DFT results

| Compound | Space group | System | Theory | Result |
|---|---|---|---|---|
| Na₅Sm₄Si₄O₁₆F | I-4 | - | r²SCAN | elastic constant (C11) 164 GPa; elastic constant (C12) 84.0 GPa; elastic constant (C13) 74.3 GPa; elastic constant (C33) 190 GPa; elastic constant (C44) 52.7 GPa; elastic constant (C66) 42.3 GPa |
| YPt7Ge2 | I4/mmm | - | r²SCAN | resistivity times mean free path along worst axis 24.7 ×10⁻¹⁶ Ω m² |
| Ti₆IrBi | Pm-3 | - | r²SCAN | elastic constant (C11) 237 GPa; elastic constant (C12) 90.6 GPa; elastic constant (C44) 43.8 GPa |
| WPt₂ | Immm | - | r²SCAN | volume 15 Å³ per atom |
| TlRhF₄ | C2/c | - | r²SCAN | energy of formation -1.9 eV per atom |
| Dy₆Ni₂Ga | Immm | - | r²SCAN | mean Bader basin volume (Dy) 22.5 Å³; mean Bader basin volume (Ni) 23.8 Å³; mean Bader basin volume (Ga) 35.0 Å³ |
| Lu₁₁Y₅O₂₄ | P1 | - | r²SCAN | energy of formation -3.9 eV per atom |
| Ba₂Mn₂S₅ | P4/mmm | - | r²SCAN | states at the Fermi level per eV per atom of its element (Ba 5d) 0.056; states at the Fermi level per eV per atom of its element (Mn 3d) 0.24; states at the Fermi level per eV per atom of its element (S 3p) 0.42 |
| Ba₂Au₃Ga₄Si | P-4m2 | - | r²SCAN | permittivity at 633 nm (ε1) -6.7; permittivity at 633 nm (ε2) 18 |
| ScZr₂ | C2/c | - | r²SCAN | resistivity times mean free path along worst axis 21.3 ×10⁻¹⁶ Ω m² |
| Na₂NiAlO₄ | P2/m | - | HSE | theoretical band gap 1.9 eV |
| V₃AlB₄ | Pmmm | - | r²SCAN | resistivity times mean free path along worst axis 26.2 ×10⁻¹⁶ Ω m²; spin polarisation of current -26 % |
| MgAu₂Sn | Pm | 119Sn Mössbauer effect | r²SCAN | isomer shift against CaSnO3 or SnO2 (Sn) 2.25 mm/s; quadrupole splitting (Sn) -0.68 mm/s; field gradient Vzz (Sn) 8.06 ×10²¹ V/m²; field gradient's asymmetry (Sn) 0.36 |
| tavorite LVPF | - | - | HSE | sizes of the largest moments within atomic spheres (V) 1.57 μB |
| K₂In₃Cl₈ | C2/m | - | r2SCAN+rVV10 | colour CIELAB (L*) 41; colour CIELAB (a*) -4; colour CIELAB (b*) -2; colour CIELAB (C*) 4 |
| CrMn₆SnN₂ | P4/mmm | - | r²SCAN | field gradient Vzz (N) -1.21 ×10²¹ V/m²; field gradient's asymmetry (N) 0.67; quadrupole coupling size (N) 0.597 MHz; highest NQR line (N) 0.548 MHz |